Mn3YSi2 (C2/m) | r2SCAN | unscreened plasma frequency 1.57 eV | Fermi velocity vF (rms) 1.45 ×10⁵ m/s | product of electrical resistivity ρ and carrier mean free path λ 31.8 ×10⁻¹⁶ Ω m² | smallest intraband plasma frequency 1.44 eV | maximum Drude plasma frequency 1.74 eV | ρ × λ (best axis) 27.0 ×10⁻¹⁶ Ω m²
Cu2NiMg (P4/mmm) | r2SCAN | unscreened plasma frequency 5.62 eV | Fermi velocity vF (rms) 8.11 ×10⁵ m/s | product of electrical resistivity ρ and carrier mean free path λ 13.1 ×10⁻¹⁶ Ω m² | smallest intraband plasma frequency 4.34 eV | maximum Drude plasma frequency 6.16 eV | ρ × λ (best axis) 11.0 ×10⁻¹⁶ Ω m²
Hf2MoCr3 (R-3m) | r2SCAN | unscreened plasma frequency 2.35 eV | Fermi velocity vF (rms) 2.41 ×10⁵ m/s | product of electrical resistivity ρ and carrier mean free path λ 23.8 ×10⁻¹⁶ Ω m² | smallest intraband plasma frequency 2.15 eV | maximum Drude plasma frequency 2.69 eV | ρ × λ (best axis) 20.3 ×10⁻¹⁶ Ω m²
Mg2CoNiAs2 (Ibam) | r2SCAN | unscreened plasma frequency 2.48 eV | Fermi velocity vF (rms) 2.76 ×10⁵ m/s | product of electrical resistivity ρ and carrier mean free path λ 24.1 ×10⁻¹⁶ Ω m² | smallest intraband plasma frequency 2.02 eV | maximum Drude plasma frequency 2.86 eV | ρ × λ (best axis) 18.2 ×10⁻¹⁶ Ω m²
Ir2CoLuB2 (Cmmm) | r2SCAN | unscreened plasma frequency 3.50 eV | Fermi velocity vF (rms) 4.55 ×10⁵ m/s | product of electrical resistivity ρ and carrier mean free path λ 19.9 ×10⁻¹⁶ Ω m² | smallest intraband plasma frequency 2.46 eV | maximum Drude plasma frequency 4.26 eV | ρ × λ (best axis) 14.2 ×10⁻¹⁶ Ω m²
Ir2TiAl (I4/mmm) | r2SCAN | unscreened plasma frequency 4.87 eV | Fermi velocity vF (rms) 7.61 ×10⁵ m/s | product of electrical resistivity ρ and carrier mean free path λ 15.9 ×10⁻¹⁶ Ω m² | smallest intraband plasma frequency 1.30 eV | maximum Drude plasma frequency 8.22 eV | ρ × λ (best axis) 5.58 ×10⁻¹⁶ Ω m²
LaSrGe2 (Pmc2_1) | r2SCAN | unscreened plasma frequency 2.46 eV | Fermi velocity vF (rms) 3.54 ×10⁵ m/s | product of electrical resistivity ρ and carrier mean free path λ 31.8 ×10⁻¹⁶ Ω m² | smallest intraband plasma frequency 1.71 eV | maximum Drude plasma frequency 3.50 eV | ρ × λ (best axis) 17.5 ×10⁻¹⁶ Ω m²
In3PdCa3Si2 (P-62m) | r2SCAN | unscreened plasma frequency 3.26 eV | Fermi velocity vF (rms) 5.93 ×10⁵ m/s | product of electrical resistivity ρ and carrier mean free path λ 29.5 ×10⁻¹⁶ Ω m² | smallest intraband plasma frequency 3.19 eV | maximum Drude plasma frequency 3.37 eV | ρ × λ (best axis) 24.7 ×10⁻¹⁶ Ω m²
BiGaIn4 (Immm) | r2SCAN | unscreened plasma frequency 5.46 eV | Fermi velocity vF (rms) 8.88 ×10⁵ m/s | product of electrical resistivity ρ and carrier mean free path λ 15.7 ×10⁻¹⁶ Ω m² | smallest intraband plasma frequency 4.98 eV | maximum Drude plasma frequency 6.17 eV | ρ × λ (best axis) 13.0 ×10⁻¹⁶ Ω m²
Zn5Pd6Sb (Cmmm) | r2SCAN | unscreened plasma frequency 5.18 eV | Fermi velocity vF (rms) 6.40 ×10⁵ m/s | product of electrical resistivity ρ and carrier mean free path λ 13.5 ×10⁻¹⁶ Ω m² | smallest intraband plasma frequency 4.71 eV | maximum Drude plasma frequency 5.96 eV | ρ × λ (best axis) 11.1 ×10⁻¹⁶ Ω m²
ZnPdTi (P-3m1) | r2SCAN | unscreened plasma frequency 2.80 eV | Fermi velocity vF (rms) 3.64 ×10⁵ m/s | product of electrical resistivity ρ and carrier mean free path λ 23.9 ×10⁻¹⁶ Ω m² | smallest intraband plasma frequency 2.69 eV | maximum Drude plasma frequency 2.85 eV | ρ × λ (best axis) 23.1 ×10⁻¹⁶ Ω m²
Zn4Au7Pt (P-1) | r2SCAN | unscreened plasma frequency 5.15 eV | Fermi velocity vF (rms) 7.74 ×10⁵ m/s | product of electrical resistivity ρ and carrier mean free path λ 15.4 ×10⁻¹⁶ Ω m² | smallest intraband plasma frequency 4.38 eV | maximum Drude plasma frequency 5.59 eV | ρ × λ (best axis) 12.8 ×10⁻¹⁶ Ω m²
Al8Cr4Lu (I4/mmm) | r2SCAN | unscreened plasma frequency 2.23 eV | Fermi velocity vF (rms) 3.17 ×10⁵ m/s | product of electrical resistivity ρ and carrier mean free path λ 33.4 ×10⁻¹⁶ Ω m² | smallest intraband plasma frequency 1.58 eV | maximum Drude plasma frequency 2.49 eV | ρ × λ (best axis) 27.2 ×10⁻¹⁶ Ω m²
Bi3In12Ag (P4/mmm) | r2SCAN | unscreened plasma frequency 6.12 eV | Fermi velocity vF (rms) 9.46 ×10⁵ m/s | product of electrical resistivity ρ and carrier mean free path λ 13.3 ×10⁻¹⁶ Ω m² | smallest intraband plasma frequency 4.10 eV | maximum Drude plasma frequency 6.91 eV | ρ × λ (best axis) 10.7 ×10⁻¹⁶ Ω m²
Ni2CoV (P4/mmm) | r2SCAN | unscreened plasma frequency 3.62 eV | Fermi velocity vF (rms) 3.01 ×10⁵ m/s | product of electrical resistivity ρ and carrier mean free path λ 13.8 ×10⁻¹⁶ Ω m² | smallest intraband plasma frequency 3.48 eV | maximum Drude plasma frequency 3.89 eV | ρ × λ (best axis) 12.7 ×10⁻¹⁶ Ω m²
NbMnSe4 (P2/m) | r2SCAN+rVV10 | unscreened plasma frequency 2.48 eV | Fermi velocity vF (rms) 3.85 ×10⁵ m/s | product of electrical resistivity ρ and carrier mean free path λ 33.2 ×10⁻¹⁶ Ω m² | smallest intraband plasma frequency 1.19 eV | maximum Drude plasma frequency 3.19 eV | ρ × λ (best axis) 21.7 ×10⁻¹⁶ Ω m²
Ga4YLa3 (P4/mmm) | r2SCAN | unscreened plasma frequency 3.37 eV | Fermi velocity vF (rms) 5.28 ×10⁵ m/s | product of electrical resistivity ρ and carrier mean free path λ 26.8 ×10⁻¹⁶ Ω m² | smallest intraband plasma frequency 2.63 eV | maximum Drude plasma frequency 3.69 eV | ρ × λ (best axis) 22.6 ×10⁻¹⁶ Ω m²
Au6Cu5Ti (Immm) | r2SCAN | unscreened plasma frequency 4.10 eV | Fermi velocity vF (rms) 4.86 ×10⁵ m/s | product of electrical resistivity ρ and carrier mean free path λ 15.6 ×10⁻¹⁶ Ω m² | smallest intraband plasma frequency 2.75 eV | maximum Drude plasma frequency 4.92 eV | ρ × λ (best axis) 11.6 ×10⁻¹⁶ Ω m²
Nb5Te8 (C2/m) | r2SCAN+rVV10 | unscreened plasma frequency 1.61 eV | Fermi velocity vF (rms) 2.80 ×10⁵ m/s | product of electrical resistivity ρ and carrier mean free path λ 57.3 ×10⁻¹⁶ Ω m² | smallest intraband plasma frequency 1.23 eV | maximum Drude plasma frequency 2.16 eV | ρ × λ (best axis) 32.9 ×10⁻¹⁶ Ω m²
In2Au2Pd3 (C2/m) | r2SCAN | unscreened plasma frequency 6.71 eV | Fermi velocity vF (rms) 9.09 ×10⁵ m/s | product of electrical resistivity ρ and carrier mean free path λ 10.2 ×10⁻¹⁶ Ω m² | smallest intraband plasma frequency 6.07 eV | maximum Drude plasma frequency 7.16 eV | ρ × λ (best axis) 9.01 ×10⁻¹⁶ Ω m²
Pt7YSb2P2 (I4/mmm) | r2SCAN | unscreened plasma frequency 3.83 eV | Fermi velocity vF (rms) 6.16 ×10⁵ m/s | product of electrical resistivity ρ and carrier mean free path λ 22.8 ×10⁻¹⁶ Ω m² | smallest intraband plasma frequency 3.33 eV | maximum Drude plasma frequency 4.06 eV | ρ × λ (best axis) 20.4 ×10⁻¹⁶ Ω m²
V5Ru6Zn (Cmmm) | r2SCAN | unscreened plasma frequency 3.37 eV | Fermi velocity vF (rms) 2.88 ×10⁵ m/s | product of electrical resistivity ρ and carrier mean free path λ 14.0 ×10⁻¹⁶ Ω m² | smallest intraband plasma frequency 2.92 eV | maximum Drude plasma frequency 3.74 eV | ρ × λ (best axis) 11.2 ×10⁻¹⁶ Ω m²
La2Rh3Sb2 (I213) | r2SCAN | unscreened plasma frequency 1.38 eV | Fermi velocity vF (rms) 2.20 ×10⁵ m/s | product of electrical resistivity ρ and carrier mean free path λ 62.1 ×10⁻¹⁶ Ω m²
Ga4Cu9Sr (I4/mcm) | r2SCAN | unscreened plasma frequency 4.19 eV | Fermi velocity vF (rms) 4.63 ×10⁵ m/s | product of electrical resistivity ρ and carrier mean free path λ 14.2 ×10⁻¹⁶ Ω m² | smallest intraband plasma frequency 3.94 eV | maximum Drude plasma frequency 4.65 eV | ρ × λ (best axis) 12.4 ×10⁻¹⁶ Ω m²